Calculated properties

| Formula | Method | Thermal depth of the first trapped electron [eV] | Optical ionisation energy of the first captured electron [eV] | Effective U [eV] |
|---|---|---|---|---|
| fourfold vacancy beside Sn and Nb in HfO2 at Δμ(O) = −1 eV | HSE06 | 2.96 | 4.12 | -0.240 |